With DFT-r2SCAN, we obtain for an O atom (bonded to 1 In, 1 Ga and 1 Zn; 3.56 Å from the defect) at an O vacancy (charge 0; the missing O was bonded to 1 In and 3 Zn; nearest metals Zn at 1.6 Å, In at 1.7 Å, Zn at 1.8 Å, Zn at 2.8 Å and Zn at 3.3 Å) in am-InGaZnO$_{4}$ (remark: such values missed their lab check; a learned potential made the glass; includes a lasting rearrangement of the glass) a C_Q(¹⁷O) of -3.23 MHz and a quadrupole asymmetry parameter η of 0.85.
With optB88-vdW//rev-vdW-DF2, we obtain for an adlayer of Al(CH3) on Mo(321) (1.11 nm² cell) (remark: not checked against measurements) a ΔE$_{f}$ per adsorbate at 0.9 nm^-2 vs. Al(s), CH$_{4}$(g), H$_{2}$(g), mean of -1.18 eV, a ΔE$_{f}$ per adsorbate at 3.6 nm^-2 vs. Al(s), CH$_{4}$(g), H$_{2}$(g), mean of -1.16 eV, a ΔE$_{f}$ per adsorbate at 4.5 nm^-2 vs. Al(s), CH$_{4}$(g), H$_{2}$(g), mean of -1.12 eV, a ΔE$_{f}$ per adsorbate at 5.4 nm^-2 vs. Al(s), CH$_{4}$(g), H$_{2}$(g), mean of -1.09 eV, a ΔE$_{f}$ per adsorbate at 8.1 nm^-2 vs. Al(s), CH$_{4}$(g), H$_{2}$(g), mean of -0.98 eV and a ΔE$_{f}$ per adsorbate at 9.0 nm^-2 vs. Al(s), CH$_{4}$(g), H$_{2}$(g), mean of -0.87 eV.
With transition-state theory on HSE06-D3(BJ)//r2SCAN+rVV10, we obtain for the reaction Mo(C6H6)2 → Mo(C6H6)* + C6H6 on a-SiO$_{2}$ with a surface OH coverage of 4.1 per nm² (10 Pa gas pressure, 1.45 nm² cell) (remark: r2SCAN+rVV10 missed its lab check on sticking probabilities; a lower path may exist; a structure isn't fully relaxed; one patch of a glass that a learned potential made; the adsorbed product is no minimum; the products lie above the transition state; the slab has a lower form; with estimated vibrations) a log10 of the net rate per site in s⁻¹ at 150 °C, for this reaction in the absence of competing ones of -21.7, a log10 of the net rate per site in s⁻¹ at 250 °C, for this reaction in the absence of competing ones of -16.9, a log10 of the net rate per site in s⁻¹ at 350 °C, for this reaction in the absence of competing ones of -13.7 and a log10 of the net rate per site in s⁻¹ at 450 °C, for this reaction in the absence of competing ones of -11.4.
With HSE06 on r2SCAN geometries, we obtain for an In atom (bonded to 6 O; 3.26 Å from the defect) at interstitial H (charge -1; as H on metal; nearest metals In at 1.9 Å, In at 2.0 Å, In at 2.8 Å, In at 2.8 Å and In at 3.3 Å) in am-In$_{2}$O$_{3}$ (remark: such values missed their lab check, which had only other elements; a learned potential made the glass; usually not the lowest form at this charge) a ¹¹⁵In quadrupolar coupling constant C_Q of 153 MHz.
With HSE06 on r2SCAN geometries, we obtain for an O atom (bonded to 2 In and 2 Zn; 3.17 Å from the defect) at interstitial H (charge -1; as a hydroxyl; nearest metals Ga at 2.5 Å, In at 2.5 Å, In at 2.6 Å, In at 2.7 Å and Zn at 2.8 Å) in amorphous phase of In-Ga-Zn-O with 1:1:4 cation stoichiometry (remark: such values missed their lab check; a learned potential made the glass; it may ionize in a larger cell; metals trap two of the electrons, and in HSE06 such forms are almost never as stable as charge +1; includes a lasting rearrangement of the glass) a C_Q(¹⁷O) of 2.94 MHz.
With r2SCAN + T-matrix, we obtain for a zirconium-for-silicon substitution in zinc-blende Ge$_{0.5}$Si$_{0.5}$ (ordered cell, q = 0, Zr relaxed off-site) (remark: not checked against measurements; the real, disordered material conducts heat much less well) a resonant frequency of phonon–defect scattering of 2.0 THz.
Calculations on polar orthorhombic HfO$_{2}$ (space group Pca2₁) ((001)-oriented film under +1% epitaxial (biaxial) strain, coherent switching in which polar and spacer layers interchange) with DFT (LDA) (remark: the same calculation in r2SCAN+rVV10 missed its lab check; real films switch at far lower fields) yield a theoretical intrinsic coercivity from the steepest slope of the polarization-reversal path, forward of 18.5 MV/cm and an E$_{c}$,int from the path's maximum slope, backward direction of 18.2 MV/cm.
With scalar-relativistic r2SCAN, we obtain for an isolated pair of neutral Mg and Ba atoms (lowest electronic state found) a HOMO energy at 1.1 Å of -3.23 eV, a HOMO energy at 1.2 Å of -3.20 eV, a HOMO energy at 1.3 Å of -3.40 eV, a HOMO energy at 1.4 Å of -3.38 eV, a HOMO energy at 1.5 Å of -3.41 eV and a HOMO energy at 1.6 Å of -3.43 eV.
Calculations on the complex formed by a substitutional arsenic impurity and a substitutional aluminum impurity in silicon-I (ground-state configuration in each charge state) with DFT-r2SCAN yield an algebraically smallest eigenvalue of P$_{ij}$, the elastic dipole tensor, in the 0 charge state (positive if the crystal expands) of 3.8 eV, a P$_{2}$ (q = 0), elastic dipole tensor eigenvalue with P$_{1}$ ≤ P$_{2}$ ≤ P$_{3}$ (positive for expansion) of 4.4 eV and a largest eigenvalue of the defect force-dipole tensor at charge 0 (positive when the defect expands the lattice) of 4.4 eV.
Calculations on an adsorbed Si atom on Hf/Si-terminated HfSi(110) (FeB type) (unreconstructed surface) with r2SCAN + transition-state theory with r2SCAN vibrations (remark: this method missed its lab check on pure metals' adatoms; another, rearranged cut of this plane is lower; this ideal face wouldn't be stable in equilibrium) yield a log10 of the defect diffusion coefficient along [001] in cm²/s at 300 °C of -14.3.
With HISS, we obtain for an interstitial O$_{2}$ molecule in amorphous In-Ga-Zn oxide (In:Ga:Zn = 4:2:3) (E$_{F}$ at the CBM, relative to O$_{2}$ gas) (remark: a learned potential made the glass; not checked against measurements, and a related check on crystals missed; without dispersion) a standard deviation of the defect formation energy over void-adjacent sites (q = -1) of 0.50 eV, a standard deviation of the defect formation energy over void-adjacent sites (q = -2) of 0.73 eV and a standard deviation of the defect formation energy over void-adjacent sites (q = 0) of 0.39 eV.
With r2SCAN-D4//ωB97X-D3(BJ), we obtain for the gas-phase dissociation W(NtBu)2(NMe2) → W(NtBu)(NMe2) + NtBu (remark: not checked against measurements; a ground state's spin is unsure) a bond dissociation energy at 0 K of 5.73 eV.